DFT results

alpha-PbO in P4/nmm, No. 129, 2D slab, 2L
functional: HSE06@PBE
conduction band minimum below the vacuum level: 2.16 eV